First-principles data

YSc2Ge4 (space group Immm) by GGA-PBEsol → calculated density 5.737 g cm⁻³, average nearest-neighbor distance 2.633 angstrom, unit cell dimension a 3.861 angstrom, cell length b 4.008 angstrom, lattice parameter c 17.56 angstrom, mean first-shell distance at the Ge site 2.529 angstrom